An O atom (bonded to 3 In and 1 Zn; 2.82 Å from the defect) at an O vacancy (charge 0; the missing O was bonded to 3 In and 1 Ga; nearest metals Ga at 1.4 Å, In at 1.9 Å, In at 2.2 Å, In at 2.6 Å and Ga at 3.4 Å) in non-crystalline InGaZnO4 was studied in LAK on r²SCAN geometries (remark: such values missed their lab check; a learned potential made the glass), where its quadrupole coupling C_Q of ¹⁷O equals 3.42 MHz.